Calculated properties

DFT-LDA run on ordered InBr0.5I0.5 in #38 finished: formation energy from the elements = -0.87 eV per atom
MACE-MPA-0+D3(BJ) (machine-learned potential) run on Ga3B2As4Sb in #160, (11-20) face, 7.7 Å film finished: surface formation energy = 0.47 J m-2